When the neutral tellurium vacancy in tetragonal thallium indium ditelluride (I4/mcm) (Te-rich) is calculated with r²SCAN+rVV10, the defect formation enthalpy ΔH$_f$ is 2.09 eV.
We ran r²SCAN+rVV10 on a neutral Se vacancy in Cd4SiSe6 (Cc) (Se-rich) and found that its defect formation enthalpy ΔH$_f$ is 2.16 eV.
When the neutral tantalum vacancy in NaTaN$_2$ (R$\bar{3}$m) (Ta-rich) is calculated with DFT-r2SCAN, the defect formation enthalpy ΔH$_f$ is 8.45 eV.
We ran DFT-r2SCAN on the neutral nitrogen vacancy in Hf$_2$SnN MAX phase (P6$_3$/mmc) (N-rich) and found that its defect formation enthalpy ΔH$_f$ is 3.26 eV.
We ran DFT-r2SCAN on a neutral Ag vacancy in K2Ag4S3 (C2/m) (Ag-rich) and found that its defect formation enthalpy ΔH$_f$ is 0.15 eV.
When the neutral uranium vacancy in UPt$_3$B (P4mm) (U-rich) is calculated with DFT-r2SCAN, the defect formation enthalpy ΔH$_f$ is 2.64 eV.
When the neutral oxygen vacancy in GaAlO$_3$ (R32) (O-rich) is calculated with DFT-HSE06, the defect formation enthalpy ΔH$_f$ is 5.24 eV.
We ran r²SCAN+rVV10 on the neutral nitrogen vacancy in EuMg$_2$Al$_2$N$_4$ (Cm) (N-rich) and found that its defect formation enthalpy ΔH$_f$ is 4.45 eV.
When the neutral nitrogen vacancy in Hf$_6$In$_2$N (P$\bar{3}$m1) (N-rich) is calculated with DFT-r2SCAN, the defect formation enthalpy ΔH$_f$ is 3.90 eV.
We ran DFT-r2SCAN on a neutral Pt vacancy in Sc4PtTe (P21/m) (Pt-rich) and found that its defect formation enthalpy ΔH$_f$ is 3.63 eV.
We ran DFT-r2SCAN on a neutral O vacancy in Pb2MoO5 (C2/m) (O-rich) and found that its defect formation enthalpy ΔH$_f$ is 3.98 eV.
We ran DFT-r2SCAN on the neutral sulfur vacancy in Mg$_2$CdS$_3$ (Cmc2$_1$) (S-rich) and found that its defect formation enthalpy ΔH$_f$ is 3.57 eV.
When a neutral Te vacancy in AcBiTe (I4/mmm) (Te-rich) is calculated with r²SCAN+rVV10, the defect formation enthalpy ΔH$_f$ is 2.97 eV.
We ran r²SCAN+rVV10 on the neutral silver vacancy in AgCd$_2$GaTe$_4$ (I$\bar{4}$2m) (Ag-rich) and found that its defect formation enthalpy ΔH$_f$ is 0.67 eV.
We ran DFT-r2SCAN on the neutral oxygen vacancy in scandium aluminate perovskite (O-rich) and found that its defect formation enthalpy ΔH$_f$ is 6.90 eV.
We ran DFT-r2SCAN on the neutral oxygen vacancy in Ni$_2$InSbO$_6$ (R3) (O-rich) and found that its defect formation enthalpy ΔH$_f$ is 3.73 eV.